| formula | system | method | remark | result |
|---|---|---|---|---|
| a free-standing (101) film of 8 cation layers cut from polar orthorhombic (Pca21) HfO2 | polar axis c, with 1 × (O replaced by 2 F) on each face per 36 Å² cell | PBEsol on r2SCAN+rVV10 geometries | not checked against measurements | energy of the crystal that it was cut from relative to the bulk monoclinic (P21/c) phase 60.0 meV per cation |
| a free-standing (111) film of 8 cation layers cut from polar orthorhombic (Pca21) Hf0.5Zr0.5O2 | polar axis c, Hf and Zr in alternate planes, with 4 × (O replaced by 2 F) on each face per 45 Å² cell | PBEsol on r2SCAN+rVV10 geometries | not checked against measurements | energy of the crystal that it was cut from relative to the bulk monoclinic (P21/c) phase 55.2 meV per cation; vacuum level at the polarization's positive face minus that at its negative face -2.57 eV |
| freestanding (111)-oriented ZrO2 thin film 5 cation layers thick, cut from the ferroelectric orthorhombic Pca2_1 phase | polar along c, each face carrying 1 × 2 F in place of 1 O per 46 Å² | r2SCAN+rVV10 | not checked against measurements | energy of the crystal that it was cut from relative to the bulk monoclinic (P21/c) phase 34.8 meV per cation |